TlErTe2 (R-3m), (0001) surface by the study of adsorption in HSE06+D4 (starting from r2SCAN+rVV10's structures) => E_ads of CO (HSE06+D4) -0.27 eV
MgZn2Te2S (#44) by r2SCAN+rVV10 => modulus of elasticity in shear 23 GPa, Young's modulus E 59 GPa
SrLaNiRuO6 (#8), (010) face by r²SCAN => E_vac − E_VBM 5.19 eV
Cd11In(CN2)12 (#12), (33-1) face by r²SCAN => surface energy γ 0.27 J m-2
K8Ag8Bi7GaCl40 (#2) by HSEsol => ΔE_f -1.22 eV atom⁻¹
α-manganous sulfide by r2SCAN+U+rVV10 => incompressibility 86 GPa [experiment: bulk modulus 72 GPa]
Re3Co (#194), (0001) face by r²SCAN => work function Φ 5.25 eV
ZrNb2SiC (#63) by r²SCAN => mass density 6.93 g cm⁻³, decomposition energy ΔE_d (compound minus competing phases) 51 meV/atom, cohesive energy 6.93 eV atom⁻¹, electronic DOS g(E_F) 0.37 per eV per atom
Sr2Mg(BO3)2 (#12) by HSE06 with spin-orbit coupling where it matters, over all directions => electron band mass 0.57 m_0
Sc16MgAl47 (#139), (101) face by r²SCAN => surface energy γ 1.35 J m-2
Cu2MgSiTe4 (#121), (103) face by r²SCAN => surface energy γ 0.42 J m-2
La3CuO (#63) by r²SCAN => elongation of the equilibrium crystal habit 1.01, flatness of the equilibrium crystal habit 1.17, proportion of the equilibrium particle surface occupied by the dominant facet type 21 %, weighted surface energy of the Wulff shape 0.768 J m-2, formation energy of a 5 nm nanoparticle -1.097 eV atom⁻¹, equilibrium crystal shape (ECS) sphericity Ψ 0.94